First-principles data

HgTe2 in P-421m | r2SCAN+rVV10 | bulk modulus B: 23 GPa
orthorhombic ZnMnSnN₃ in C222 | DFT-HSE06 | calculated band gap Eg: 1.55 eV
hexagonal LuYO₃ in P6₃/mmc | DFT-HSE06 | calculated band gap Eg: 4.81 eV
monoclinic PbLaBi₃Nb₂O₁₁Te in P2₁, gap: HSE06, wavelength: 248, period: 100, width: 30, height: 180 | Meep, on r2SCAN with the gap of HSE06 | WGP extinction ratio at 248 nm: 57.8 dB | wire-grid transmittance T at λ = 248 nm: 34 %
monoclinic Tb₄Ga₂O₉ in P2₁/c | DFT-r2SCAN | energy above the convex hull of competing phases: 35 meV/atom
Ba2Pt5Au in P2/m | DFT-r2SCAN | heat of formation: -0.67 eV per atom
In2Te3 in Cm, carriers: both | DFT-HSE06 | smallest HSE06 direct gap between the first and second conduction bands near the band edge (up to 5 eV): 0.10 eV | HSE06 hole effective mass along the lightest direction: 0.34 mₑ | largest eigenvalue of the HSE06 hole effective mass tensor: 2.76 mₑ | assured m*_DOS,h (HSE06): 1.86 mₑ | valence-band Nv*K* at the HSE06 level: 3.8 | assured hole Fermi surface complexity factor (HSE06): 3.8
tetragonal Li₂Pd₂H₃ in P4/mmm | anisotropic Eliashberg theory in PBEsol | anisotropic Eliashberg Tc: 2.2 K
monoclinic InGaO3 in C2/m | DFT-r2SCAN | ρ: 6.26 g/cc | cohesive energy: 4.72 eV per atom
monoclinic Mg₂Si₅O₁₂ in P2/c | DFT-r2SCAN | heat of formation: -3.00 eV per atom
monoclinic As₂O₂S in Pc | r2SCAN+rVV10 | net magnetization: 0.00 Bohr magnetons per atom
tetragonal TaVO₄ in I4₁md | r2SCAN+U+rVV10 | average volume per atom: 11.0 Å³/atom
monoclinic MnFeF₅ in C2/c | r2SCAN+U | frequency of the lowest-lying optic mode at the zone centre: 48 cm-1
tetragonal GaN in P4₂/mnm | DFT-r2SCAN | net magnetization: 0.00 Bohr magnetons per atom
trigonal Bi₂TeSe₂ in P3̄m1 | DFT-r2SCAN | net magnetization: 0.00 Bohr magnetons per atom
zinc blende BeSe in F4̄3m | r2SCAN+rVV10 | calculated minimum direct band gap: 5.05 eV [measured: smallest direct gap = 5.5 eV (zincblende, direct gap at zone centre)]
orthorhombic Cs₂MgHgCdTe₄ in I222 | r2SCAN+rVV10 | shear modulus: 11 GPa | Young's modulus: 27 GPa
monoclinic Na₄CdP₂ in C2 | r2SCAN+rVV10 | net magnetization: 0.00 Bohr magnetons per atom
hexagonal GaZr₃N₂ in P6₃/mmc | DFT-r2SCAN | calculated band gap Eg: 0.00 eV
monoclinic LaTaO₄ in P2/c | DFT-r2SCAN | shear modulus: 63 GPa | Young's modulus: 165 GPa
monoclinic CsTa₃Te₃ in P2₁/m | DFT-r2SCAN | current spin polarisation (positive for majority spin): 0.00 % | minimum plasma frequency over all directions: 0.75 eV | maximum plasma frequency (r2SCAN): 3.31 eV | ρ × λ: 43.8 10⁻¹⁶ Ω m² | resistivity–mean free path product along the most favorable axis: 18.1 10⁻¹⁶ Ω m² | worst-axis ρλ product: 159.0 10⁻¹⁶ Ω m²
tetragonal WFe₂B₂ in P4/mbm | DFT-r2SCAN | maximum local magnetic moment: 2.61 Bohr magnetons | saturation magnetic polarisation Js: 0.00 T | absolute value of the spin polarization at EF: 0.00 % | energy of the lowest non-ferromagnetic order relative to the ferromagnetic state: -47.3 meV per magnetic atom
cubic HoIn in Pm3̄m | DFT-r2SCAN | ρ: 9.03 g/cc | energy above the convex hull of competing phases: 12 meV/atom | DOS at EF: 0.46 per eV per atom
trigonal Cs₈Rb₃O₄ in P3̄m1 | r2SCAN+rVV10 | average volume per atom: 46.7 Å³/atom
PbFCl-type BaHCl | DFT-HSE06 | calculated minimum direct band gap: 4.44 eV | calculated band-gap energy (incl. SOC): 4.44 eV
AgAuSb2Te2 in Cc | DFT-HSE06 | calculated minimum direct band gap: 0.80 eV
Na2Li2Ni2Si17 in I41/amd, no spin | DFT-HSE06 | ρ: 2.73 g/cc
monoclinic Y₄Cr₂NbSbO₁₄ in C2/m | a learned potential, Reuss's bound at 300 K, on a structure that the potential relaxed and DFT didn't | Reuss-averaged bulk modulus BR at 300 K (ML potential): 191.2 GPa
orthorhombic Y₂W₃O₁₂, (010) surface plane | DFT-r2SCAN | surface energy σ: 0.40 J/m2
Nb3BN in R-3, spin-orbit: if heavy | DFT-r2SCAN | logarithmic average phonon frequency ω_log in r2SCAN, including any spin-orbit correction: 23.9 meV | intrinsic London penetration depth from r²SCAN, with any correction for spin-orbit coupling: 73 nm | ξ_clean (r²SCAN, incl. spin-orbit coupling correction, if any): 42 nm | relative spread of the superconducting gap over the Fermi surface (r2SCAN, with any SOC correction): 28 % | λ × mean-squared phonon energy from r2SCAN (SOC correction included, if any): 847 meV²
monoclinic Zn₃Be₂S₅ in P2₁, (102̄) surface plane | DFT-r2SCAN | surface energy σ: 0.54 J/m2
Bi6CdTe4 in P-3m1 | r2SCAN, intrinsic part, bands filled at 300 K | spin-Hall conductivity (SHC) at the r²SCAN level: 280 ħ/e S/cm | collinear spin Hall conductivity from r2SCAN with spins parallel to the spin current: 172 ħ/e S/cm